We ran PBEsol on the (001) surface of Co5Ni2 (C2/m) (d_slab = 10.8 Å) and found that its D(E) averaged from about 0.2 eV below to about 0.2 eV above EF is 1.043 states/eV per atom, its near-EF spin polarization is -70.38 % and its maximum site-projected spin moment is 1.989 Bohr magnetons.
We ran LDA on Zr4VCN4 (P1) and found that its D(E) averaged from about 0.4 eV below to about 0.4 eV above EF is 0.401 states/eV per atom.
When V_{Br}^0 in a sheet of BiSeBr (36-atom supercell, referenced to the pure elements) is calculated with PBEsol, the defect formation energy is 2.1 eV.
We ran LDA on the (010) surface of ordered PbS0.75Se0.25 (P2_1/m) (d_slab = 6.3 Å) (remark: doubtful: it includes the strain energy of another functional's geometry) and found that its surface energy γ is 0.6 J m-2.
When Pt_{Pd}^0 (site 1 of 3) in Pt3Pd5 (R-3m) (32-atom cell, Pt-rich growth conditions) is calculated with r2SCAN+SOC (remark: doubtful: it includes the strain energy of another functional's geometry), the defect formation energy is -0.1 eV.
We ran HSE06 on Hf5ScAu8 (Amm2) (remark: doubtful: the average over energy may be far from the value at the Fermi level itself, and can even change the other way) and found that its D(E) averaged from about 0.4 eV below to about 0.4 eV above EF is 0.413 states/eV per atom.
When Ge_{N} (site 3 of 4) in In3N2P (P1) (site fraction 1/8) is calculated with PBEsol, the substitutional energy is 0.8 eV.
We ran PET-OMAD-S (machine-learned potential) on Au_{Ag} (next to 11 Ag and 1 Al) in Ag6Al (C2/m) (site fraction 1/24) and found that its substitutional energy is -0.2 eV.